{"compound": "gaseous SiMe3(NMe2)", "method": "PBE0-D3(BJ)", "dipole moment [D]": 0.19, "HOMO eigenvalue [eV]": -6.03, "calculated ε_LUMO − ε_HOMO [eV]": 5.78, "ZPVE [kJ/mol]": 507.0, "S°(298 K) [J/(mol K)]": 431, "calculated harmonic wavenumber of the strongest IR absorption band [cm-1]": 2961}
{"compound": "3C-SiC", "space_group": "F-43m", "system": "Gd on C's site, charge +3, Gd relaxed off the site, no free-carrier scattering", "method": "HSE06 (partly with r²SCAN force constants) + T-matrix and Boltzmann transport", "remark": "the same calculation in r2SCAN missed its lab check on dopants that give free carriers; the defect's scattering is probably a little low; may not be converged in the phonon mesh; rough, as it's largely extrapolated to long waves; from a small supercell, whose images affect the defect strongly", "kL (300 K, defect conc. 1e21 cm⁻³) [W/(m·K)]": 25.7}
{"compound": "interstitial O in amorphous Ga-Zn oxide (Ga:Zn = 1:2)", "system": "at a site where it rests at charge 0 as a peroxide ion, with O bonded to Ga at 1.89 Å, Zn at 2.03 Å, and O bonded to Zn at 2.05 Å, Zn at 2.23 Å, Zn at 2.24 Å", "method": "HISS", "remark": "a learned potential made the glass; not checked against measurements, and a related check on crystals missed; a single hole may be bound too weakly; one site in one model", "trap depth Ec − Et (0/−1) [eV]": 1.65, "trap depth Ec − Et (−1/−2) [eV]": 1.97, "trap level Et − Ev (0/−1) [eV]": 2.01, "trap level Et − Ev (−1/−2) [eV]": 1.70}
{"compound": "two-atom system of uncharged Tc and Sb in free space", "system": "collision treated classically, repulsive wall only, lowest state found, as a function of relative translational energy", "method": "scalar-relativistic MP2", "remark": "not checked against measurements; less sure, as one determinant describes the pair poorly", "diffusion cross-section Q⁽¹⁾ at E = 100 eV [Å²]": 5.37}
{"compound": "dissociative electron capture by gaseous SiF(OH) to give Si(OH) + F⁻", "method": "r²SCAN-D4//ωB97X-D3(BJ)", "remark": "not checked against measurements", "0 K thermochemical limit for the reaction [eV]": 3.14}
{"compound": "bixbyite indium sesquioxide", "system": "zinc at the indium position neighboring carbon at the oxygen position, charge +3, C1 symmetry, local vibrational mode: the highest of 3, mainly a stretch of O-C", "method": "RPBE at r²SCAN's lattice", "remark": "its lab check passed, but had no case like this", "ν_harm [cm-1]": 1331}
{"compound": "a-Si₃N₄ with 4.3 NH₂/nm² and 4.3 NH/nm²", "system": "reaction [C2H3O2]* + Mo(C6H6)2 → [C2H3O2]Mo(C6H6)* + C6H6 at a full inhibitor layer of acetic acid (bound by AcOH + NH2* → C2H3O2* + NH3; 4.3 per nm²), surface cell area 1.16 nm², p = 10 Pa", "method": "transition-state theory on rev-vdW-DF2//r²SCAN+rVV10", "remark": "not checked against measurements; a structure isn't fully relaxed; from a constrained structure, not a true saddle; its edge-sharing tetrahedra may be unusually reactive; one patch of a glass that a learned potential made; the product can fall back, so it assumes a further step that takes 1 s; the slab has a lower form; the true top may be higher; with estimated vibrations", "log10 of the net rate per site in s⁻¹ at 150 °C, for this reaction in the absence of competing ones": -13.3, "log10 of the net rate per site in s⁻¹ at 250 °C, for this reaction in the absence of competing ones": -10.2, "log10 of the net rate per site in s⁻¹ at 350 °C, for this reaction in the absence of competing ones": -8.0}
{"compound": "perovskite-type SrTiO₃ co-doped on the Sr sublattice with 1 La and 1 Li per 4 formula units", "system": "most favorable arrangement found, cell and ions relaxed, space group Cm (No. 8), referred to pseudo-cubic axes a ≤ b ≤ c", "method": "r²SCAN+rVV10", "remark": "not checked against measurements; the cell is polar, so this may be a frozen ferroelectric's response; omits the quantum motion that keeps real SrTiO3 non-polar; includes local shifts around the defects", "point-charge polarization with formal ionic charges [μC cm⁻²]": 32.5}
{"compound": "Zr3Al", "space_group": "Pm-3m", "system": "0.2 at.% excess Zr", "method": "RPBE + dilute-defect thermodynamics", "remark": "the same calculation in r2SCAN missed its lab check on diffusion in compounds; a lower path may exist", "effective diffusion activation energy at 300 °C, divacancy mechanism, including formation and migration terms [eV]": 5.20}
{"compound": "the reaction Ru(cyclo[CH2CHCHCHCHCH])(CO)3* → Ru(CO)3* + cyclo[CH2CHCHCHCHCH]* on Ru(10-11)", "method": "rev-vdW-DF2", "remark": "this method missed its lab check; the barrier may be too low, as DFT didn't follow the whole path", "activation energy from the adsorbed reactant [eV]": 0.20}
{"compound": "Rh on free-standing pristine 1L 1H-MoS₂ under +2% biaxial strain (tensile)", "method": "rev-vdW-DF2 on r²SCAN+rVV10 geometries", "remark": "the same calculation in r2SCAN+rVV10 missed its lab check", "binding energy at the most stable site, relative to the free atom (positive = bound) [eV]": 3.39, "transition-state energy for penetration relative to the free atom [eV]": -0.57}
{"compound": "reaction Rh(acac)3* + H* → Rh(acac)2* + Hacac* on Si-terminated MnP-type RhSi(011) (axes b < a < c)", "system": "Hacac: acetylacetone (enol), acac: acetylacetonate", "method": "harmonic transition-state theory on r²SCAN+rVV10//rev-vdW-DF2", "remark": "the same calculation in rev-vdW-DF2 missed its lab check on barriers; the path may rise further; only an estimate, as no saddle converged", "log10 k_fwd (s⁻¹ per site, unit coverages) at 200 °C": 4.2, "log10 k_fwd (s⁻¹ per site, unit coverages) at 300 °C": 6.0, "log10 k_fwd (s⁻¹ per site, unit coverages) at 400 °C": 7.2, "log10 of the backward rate constant in site⁻¹ s⁻¹ at 300 °C and unit coverages": -20.1}
{"compound": "amorphous HfO2 with 6.7 OH per nm², after replacing 0.8 OH per nm² by Br", "system": "1.20 nm² cell", "method": "r²SCAN+rVV10", "remark": "from a provisional projection; one patch of a glass that a learned potential made", "back-bond strength as mean ICOHP before modification, Hf–O bonds that stay intact at surface Hf bonding to 1 added Br [eV]": -4.06, "mean ICOHP of the intact Hf–O back bonds after modification, for surface Hf bonded to 1 added Br [eV]": -4.26}
{"compound": "bond scission of adsorbed HCOOH that gives COOH* and H* on iridium (111)", "method": "optB88-vdW//rev-vdW-DF2", "remark": "the same calculation in rev-vdW-DF2 missed its lab check", "activation energy from the adsorbed reactant [eV]": 0.70, "ETS relative to the gas-phase reactant [eV]": -0.05}
{"compound": "hafnium aluminum carbide Hf₃Al₃C₅", "space_group": "P6₃/mmc", "system": "structure optimized with r2SCAN", "method": "LAK + Boltzmann transport with a constant mean free path", "remark": "the same calculation in r2SCAN missed its lab check; so anisotropic that a polycrystal's value can lie far from the mean; numerically unsure, as it hardly conducts in one direction", "effective carrier density derived from the magnitude of the averaged Hall coefficient at 295 K [×10²² cm⁻³]": 1.23}
{"compound": "CoSi (cobalt monosilicide)", "space_group": "P2₁3", "system": "off-center H_Co", "method": "RPBE", "remark": "not checked against measurements", "E_f − E_f,min for H sites, Co-rich limit bounded by zero native defect formation energy [eV]": 1.84, "E_f − E_f,min for H sites, Si-rich limit bounded by zero native defect formation energy [eV]": 0.00, "relative formation energy of H (most stable site = 0) at chemical potentials midway between the two limits [eV]": 0.58}